{"formula": "rock-salt CsCl", "sg": "Fm-3m", "case": "Te substituting for Cl, 1 in 16", "xc": "HSE06", "calculated widest DOS gap near the Fermi level EF [eV]": 2.842, "calculated energy gap between occupied and unoccupied states [eV]": 1.248, "total spin moment ms of the cell [μ_B]": 1, "maximum atom-resolved spin moment [μ_B]": 0.468, "measured": "undoped CsCl (Pm-3m): band gap 8.0 eV"}
{"formula": "ordered PbS₀.₅Se₀.₅ (11-20)", "sg": "R-3m", "case": "4.3 Å thick layer", "xc": "PBEsol", "remark": "doubtful: it includes the strain energy of another functional's geometry", "surface energy per unit area [J m-2]": 0.26}